LaTe2 (space group C2/m), +1.5% uniaxial strain along [100] by r2SCAN => static dielectric constant ε0 22
ZnScGaSe3Te (space group P1) by PBEsol => static dielectric constant ε0 12